* NbW4 (I4/mmm), (110) surface, 4.5 Å film: GGA-PBEsol work function 4.61 eV
* NiCuAl3(11-20) (P3m1, #156), 8.1 Å thin film: GGA-PBEsol work function 4.70 eV
* TaNbAsP(100) (Imm2, #44), 6.7 Å thin film: GGA-PBE work function 4.82 eV
* Ni3Zn2Ga(110) (P4/mmm, #123), 5.9 Å thin film: r2SCAN meta-GGA work function 4.67 eV
* CoNiSi2(110) (Pmm2, #25), 4.3 Å thin film: r2SCAN meta-GGA (remark: doubtful) work function 4.95 eV
* Mo2VS4Se2 (Cm, #8), atomically thin sheet, 1L: GGA-PBE (remark: doubtful) work function 5.44 eV
* NbV, film, in (010) orientation,, parent-cubic {110} orientation, thickness of about 14 Å, with replacement of the outermost vanadium by titanium: GGA-PBEsol work function 4.65 eV
* PbBi2Te4 (R3m, #160), atomically thin sheet, number of layers: 2: rev-vdW-DF2 (remark: doubtful) work function 5.69 eV
* IrSi2 (Fm-3m), (111) surface, 13.1 Å film: DFT-LDA work function 5.12 eV
* In, film, in (111) orientation,, ~8 Å thick, outermost In replaced by Nb: GGA-PBE work function 3.98 eV
* Ag3Zn(111) (Pm-3m, #221), 4.6 Å thin film: GGA-PBEsol work function 4.63 eV
* orthorhombic OsB2(100), 8.6 Å thin film: GGA-PBEsol work function 5.18 eV